Within PBE0-D3(BJ) on r2SCAN+rVV10 geometries, the reaction Si-O + H2 → Si-H + H-O of one molecule with one Si-O bond in amorphous SiOC (9 at.% C, no H, modeled as Si<sub>42</sub>C<sub>10</sub>O<sub>64</sub>) (one typical bond, r = 1.61 Å, θ(Si–O–Si) = 129°, nearest neighbors of attacked Si: 4 O, of leaving O: 2 Si) (remark: the glass is a bond-switching model) is found to have a calculated gap of the cell at Γ (before the molecule comes) of 6.84 eV and a calculated gap of the cell at Γ (with the molecule beside it, before it reacts) of 6.83 eV.
The reaction Si-C + NH3 → Si-NH2 + H-C of one molecule with one Si-C bond in hydrogenated amorphous silicon carbonitride (SiCN:H) with 21% H (modelled as Si46N32C26H28) (at one 1.91 Å bond picked for a low product, with the attacked Si bonded to 2 N and 2 C, and the leaving C to 1 H and 3 Si at angles of 84°, 114° and 122° to the bond) was studied in PBE0-D3(BJ) on r2SCAN+rVV10 geometries (remark: the glass is a bond-switching model; this glass's gap and easiest reactions may be those of defects), where its calculated gap of the cell at Γ (before the molecule comes) equals 3.19 eV, its calculated gap of the cell at Γ (with the molecule beside it, before it reacts) equals 3.10 eV, its calculated gap of the cell at Γ (at the transition state) equals 2.77 eV and its calculated gap of the cell at Γ (in the product) equals 3.33 eV.
Within r2SCAN+rVV10, the reaction Zr-O + H2O → Zr-OH + H-O of one molecule with one Zr-O bond in ZrSiO<sub>4</sub> in the amorphous state (one 2.02 Å bond screened for low product energy, nearest neighbours 6 O for the attacked Zr and 3 Zr for the leaving O, whose remaining bonds lie 92° and 159° from this one) (remark: a learned potential made the glass) is found to have a calculated gap of the cell at Γ (before the molecule comes) of 4.34 eV and a calculated gap of the cell at Γ (with the molecule beside it, before it reacts) of 4.45 eV.
Within r2SCAN+rVV10, the reaction Si-CH3 + HF → Si-F + CH4 of one molecule with one Si-CH3 bond in Si<sub>30</sub>C<sub>10</sub>O<sub>55</sub>H<sub>30</sub> supercell representing OSG (SiCOH) with 1 terminal methyl per 3 Si (1.83 Å bond selected for a low-energy activated complex, first shell of 3 O and 1 C for the attacked Si, 3 H and 1 Si for the leaving C, Si–C–neighbor angles 109°, 111°, 113°) (remark: the glass is a bond-switching model) is found to have a calculated gap of the cell at Γ (before the molecule comes) of 6.27 eV, a calculated gap of the cell at Γ (with the molecule beside it, before it reacts) of 6.24 eV, a calculated gap of the cell at Γ (at the transition state) of 6.28 eV and a calculated gap of the cell at Γ (in the product) of 6.22 eV.
Within PBE0-D3(BJ) on r2SCAN+rVV10 geometries, the reaction Si-C + H2 → Si-H + H-C of one molecule with one Si-C bond in organosilicate glass (SiCOH) with CH2 as a quarter of its bridges (modelled as Si32C16O48H32) (at one 1.88 Å bond picked for a low transition state, with the attacked Si bonded to 1 O and 3 C, and the leaving C to 2 H and 2 Si at angles of 107°, 108° and 117° to the bond) (remark: the glass is a bond-switching model) is found to have a calculated gap of the cell at Γ (before the molecule comes) of 7.17 eV, a calculated gap of the cell at Γ (with the molecule beside it, before it reacts) of 7.22 eV, a calculated gap of the cell at Γ (at the transition state) of 6.12 eV and a calculated gap of the cell at Γ (in the product) of 7.21 eV.
Within PBE0-D3(BJ) on r2SCAN+rVV10 geometries, the reaction Si-O + H2 → Si-H + H-O of one molecule with one Si-O bond in phosphorus-doped oxide (PSG) with 1 P per 8 Si (Si<sub>32</sub>P<sub>4</sub>O<sub>74</sub> cell) (one typical bond, r = 1.63 Å, θ(Si–O–Si) = 130°, nearest neighbors of attacked Si: 4 O, of leaving O: 2 Si) (remark: the glass is a bond-switching model) is found to have a calculated gap of the cell at Γ (before the molecule comes) of 7.93 eV, a calculated gap of the cell at Γ (with the molecule beside it, before it reacts) of 7.99 eV, a calculated gap of the cell at Γ (at the transition state) of 7.92 eV and a calculated gap of the cell at Γ (in the product) of 7.76 eV.
The reaction Si-N + H2 → Si-H + H-N of one molecule with one Si-N bond in amorphous Si<sub>36</sub>N<sub>22</sub>C<sub>28</sub>H<sub>54</sub> (SiCN:H, [H] = 39 at.%) (one site chosen for a low TS, d(Si–N) = 1.75 Å, neighbors: 2 N + 2 C (attacked Si), 1 H + 2 Si (leaving N), angles to the bond at N = 108°, 115°) was studied in PBE0-D3(BJ) on r2SCAN+rVV10 geometries (remark: the glass is a bond-switching model), where its calculated gap of the cell at Γ (before the molecule comes) equals 5.46 eV and its calculated gap of the cell at Γ (with the molecule beside it, before it reacts) equals 5.48 eV.
Within PBE0-D3(BJ) on r2SCAN+rVV10 geometries, the reaction Y-O + H2O → Y-OH + H-O of one molecule with one Y-O bond in Y<sub>2</sub>Si<sub>2</sub>O<sub>7</sub> in the amorphous state (at one representative 2.31 Å Y–O bond, attacked Y coordinated by 7 O, leaving O by 1 Si and 2 Y at 87° and 127° to that bond) (remark: a learned potential made the glass; the highest of 2 saddles; the H passes by way of another atom; the attacked bond doesn't fully break) is found to have a calculated gap of the cell at Γ (at the transition state) of 6.42 eV.